First-principles data

Compound & Space group & Method & Intensity reflection coefficient at 450 nm [%] & Intensity reflection coefficient at 550 nm [%] & Intensity reflection coefficient at 633 nm [%] & Intensity reflection coefficient at 650 nm [%] \\
\hline
Cs$_2$CuAmBr$_6$ & Fm-3m & r2SCAN+rVV10 & 11 & 10 & 9 & 9 \\